{"formula": "Ag2SiSe3", "sg": "Cmc21", "case": "(010) surface", "xc": "r2SCAN meta-GGA", "surface energy γ [J/m^2]": 0.21}
{"formula": "Cu2TiAl", "sg": "Fm-3m", "case": "(331) surface", "xc": "r2SCAN meta-GGA", "surface energy γ [J/m^2]": 2.06}
{"formula": "Ac-Hg-Sn compound AcHg2Sn", "sg": "Fm-3m", "xc": "r2SCAN meta-GGA", "D_calc [g/cc]": 11.03, "formation energy with respect to competing phases [meV per atom]": 66, "crystal binding energy relative to isolated atoms [eV/atom]": 2.41, "DOS(EF) [per eV per atom]": 0.54}
{"formula": "Tl2Ca3Br8 (thallium calcium bromide)", "sg": "C2/m", "xc": "r2SCAN+rVV10", "E_form [eV/atom]": -1.87}
{"formula": "alpha-PbBiVO5", "xc": "r2SCAN meta-GGA", "D_calc [g/cc]": 7.03, "formation energy with respect to competing phases [meV per atom]": -9, "crystal binding energy relative to isolated atoms [eV/atom]": 4.94}
{"formula": "Y4C7 (yttrium carbide)", "sg": "P21/c", "xc": "r2SCAN meta-GGA", "D_calc [g/cc]": 4.59, "formation energy with respect to competing phases [meV per atom]": -40, "crystal binding energy relative to isolated atoms [eV/atom]": 6.79}
{"formula": "NbP", "sg": "I41md", "xc": "r2SCAN meta-GGA", "E_form [eV/atom]": -1.11}
{"formula": "FeAsTe", "sg": "P21/c", "xc": "HSE06 hybrid DFT", "calculated VBM–CBM gap [eV]": 1.55}
{"formula": "Pt3Bi4Te2 (platinum bismuth telluride)", "sg": "P31m", "xc": "optB86b-vdW", "E_form [eV/atom]": -0.27}
{"formula": "Ag2GeTeS2", "sg": "Cc", "xc": "r2SCAN+rVV10", "net magnetization [μB/atom]": 0.00}
{"formula": "Cu8AlSi2 (copper aluminum silicide)", "sg": "Immm", "case": "(010)-oriented surface, slab: large", "xc": "r2SCAN meta-GGA", "adsorption energy of CH3 calculated with the r²SCAN functional [eV]": 0.34}
{"formula": "Ba6ZrO8 (barium zirconium oxide)", "sg": "I4/mmm", "xc": "r2SCAN meta-GGA", "net magnetization [μB/atom]": 0.00}
{"formula": "Y3MgN", "sg": "Pm-3m", "xc": "HSE06 hybrid DFT", "calculated VBM–CBM gap [eV]": 0.00}
{"formula": "Sm-Cu-Cd compound SmCuCd", "sg": "P-62m", "xc": "r2SCAN meta-GGA", "D_calc [g/cc]": 8.39, "formation energy with respect to competing phases [meV per atom]": 4, "DOS(EF) [per eV per atom]": 0.75}
{"formula": "Gd6WO12 (gadolinium tungsten oxide)", "sg": "R-3", "xc": "HSE06 hybrid DFT", "calculated VBM–CBM gap [eV]": 4.35}
{"formula": "ScZr3N4", "sg": "Pm-3m", "xc": "r2SCAN meta-GGA", "D_calc [g/cc]": 6.55, "formation energy with respect to competing phases [meV per atom]": 5, "crystal binding energy relative to isolated atoms [eV/atom]": 7.06, "DOS(EF) [per eV per atom]": 0.28}
{"formula": "Ho2Ti2O7", "sg": "Fd-3m", "xc": "the study of doping limits (r2SCAN, against HSE06's band edges)", "n-type pinning energy below the CBM [eV]": 0.66, "p-type doping limit above the VBM [eV]": 1.57}
{"formula": "Fe4Ir", "sg": "I4/m", "case": "(312) surface", "xc": "r2SCAN meta-GGA", "surface energy γ [J/m^2]": 2.70}
{"formula": "Cu8Al15VO32", "sg": "C2/m", "xc": "r2SCAN+U", "D_calc [g/cc]": 4.65, "formation energy with respect to competing phases [meV per atom]": 55}
{"formula": "Ti5Sb3 (titanium antimonide)", "sg": "P63/mcm", "xc": "r2SCAN+rVV10", "elongation of the equilibrium crystal shape": 1, "flatness of the Wulff construction": 1.24, "area-averaged γ of the equilibrium crystal shape (ECS) [J/m^2]": 1.343, "formation energy of a 5 nm nanoparticle [eV/atom]": -0.364}
{"formula": "η-Ti4Zn2N", "xc": "r2SCAN+rVV10", "G [GPa]": 73, "elastic modulus (E) [GPa]": 191}
{"formula": "GeSiO4", "sg": "I-4", "xc": "r2SCAN meta-GGA", "calculated VBM–CBM gap [eV]": 5.59}
{"formula": "In2AsP", "sg": "P-4m2", "case": "Ga interstitial (Ga_i)", "xc": "r2SCAN+rVV10", "volume change on inserting one Ga atom [Å³]": 27.5, "M_tot(host cell + one Ga atom) − M_tot(host cell) [μB]": 0.00}
{"formula": "Mn-Fe-Ga compound MnFeGa", "sg": "Pnma", "case": "(210)-oriented surface", "xc": "RPBE", "ΔE_O (RPBE) [eV]": -0.433}
{"formula": "Pt4SeS3", "sg": "P-4m2", "xc": "r2SCAN meta-GGA", "G [GPa]": 32, "elastic modulus (E) [GPa]": 90}
{"formula": "ZrN (zirconium nitride)", "sg": "P63/mmc", "case": "(10-10)-oriented surface", "xc": "r2SCAN meta-GGA", "vacuum work function [eV]": 3.11, "experimental value": "ZrN (Fm-3m): work function = 3.9 eV"}
{"formula": "Ce3NpO8", "sg": "R-3m", "xc": "DFT (PBEsol)", "remark": "the magnetic order is undecided", "site magnetic moment (max.) [μB]": 2.25, "magnetisation μ0M [T]": 0.22, "unsigned degree of spin polarisation at EF [%]": 94, "energetic preference for ferromagnetism over the lowest-lying alternative ordering [meV per magnetic atom]": 3}
{"formula": "AgBS2", "sg": "I-42d", "case": "Cr incorporated on the B sublattice (CrB)", "xc": "the study of a defect (r2SCAN, against HSE06's band edges)", "formation energy of the defect with the Fermi level at mid-gap, under growth conditions that favour it [eV]": 1.13}
{"formula": "Li-Ba-Pt compound Li2BaPt3", "sg": "P6/mmm", "case": "(0001)-oriented surface", "xc": "r2SCAN meta-GGA", "surface energy γ [J/m^2]": 0.98}
{"formula": "Pb2ZrTiO6 (lead zirconium titanium oxide)", "sg": "P4mm", "xc": "r2SCAN meta-GGA", "E_form [eV/atom]": -2.62}
{"formula": "Mn5SiB2", "sg": "I4/mcm", "case": "(213)-oriented surface", "xc": "r2SCAN meta-GGA", "surface energy γ [J/m^2]": 2.32}
{"formula": "Hf-Co compound Hf3Co", "sg": "Cmcm", "case": "In in dilute solid solution", "xc": "r2SCAN meta-GGA", "enthalpy of dissolution per In atom [eV]": -0.27, "dissolution energy of indium at saturation [eV]": 0.47, "change in supercell volume due to one In atom [Å³]": -1.1}